Calculated properties

* tetragonal Zn2Ni3W (No. 123): r2SCAN+rVV10 formation energy per atom -0.15 eV/atom
* trigonal InSnAu2Sb (No. 156): DFT-r2SCAN formation energy per atom -0.07 eV/atom
* chalcopyrite MgSiP2 (No. 122): DFT (LDA) (remark: doubtful: it includes the strain energy of another functional's geometry) formation energy per atom -0.43 eV/atom
* orthorhombic AlB2PAs2 (No. 44): PET-OMat-S (machine-learned potential) formation energy per atom -0.13 eV/atom
* orthorhombic IrMn2B2 (No. 65): PET-OMat-S (machine-learned potential) formation energy per atom -0.37 eV/atom
* rhombohedral Ag3CuScMg (No. 160): DFT (LDA) (remark: doubtful: it includes the strain energy of another functional's geometry) formation energy per atom -0.14 eV/atom
* monoclinic Al3Sc3N2O6 (No. 12): DFT-PBEsol formation energy per atom -2.75 eV/atom
* HfZrPt2S6Se2 (Cm): HSE06+D3(BJ) formation energy per atom -1.17 eV/atom
* rhombohedral Co4As4SeS3 (No. 146): DFT-HSE06 formation energy per atom -0.46 eV/atom
* tetragonal In3Cu3SiSe8 (No. 81): DFT-HSE06 formation energy per atom -0.57 eV/atom
* trigonal Zr3STe5 (No. 156): DFT (LDA) formation energy per atom -1.02 eV/atom
* tetragonal Ga6NbTi (No. 123): SevenNet-0 (machine-learned potential) formation energy per atom -0.34 eV/atom
* orthorhombic SnPd (No. 63): DFT-PBEsol formation energy per atom -0.51 eV/atom
* orthorhombic Mo2SiC (No. 44): DFT-HSE06 formation energy per atom 0.09 eV/atom
* tetragonal In2MgSiN4 (No. 121): r2SCAN+D3(BJ)-ATM formation energy per atom -0.72 eV/atom
* orthorhombic ordered Cs0.2K0.8Cl (No. 71): r2SCAN+D4 formation energy per atom -2.25 eV/atom
* TaNb2N3 (Cm): PET-OMAD-S (machine-learned potential) formation energy per atom -1.36 eV/atom
* TiZrTa2Si2 (I4mm): PET-OMAD-S (machine-learned potential) formation energy per atom -0.66 eV/atom
* BaMgAu2Zn2 (P-3m1): DFT-PBEsol formation energy per atom -0.50 eV/atom
* orthorhombic ZrBe (No. 63): DFT-HSE06 (remark: doubtful: it includes the strain energy of another functional's geometry) formation energy per atom -0.08 eV/atom
* orthorhombic In3Fe2Mn (No. 65): MACE-MPA-0 (machine-learned potential) formation energy per atom 0.25 eV/atom
* hexagonal SnAuLi (No. 194): r2SCAN+rVV10 formation energy per atom -0.44 eV/atom
* monoclinic SnCsH (No. 11): DFT-r2SCAN formation energy per atom -0.29 eV/atom
* orthorhombic W2TaZrSi2 (No. 42): MACE-MPA-0 (machine-learned potential) formation energy per atom -0.43 eV/atom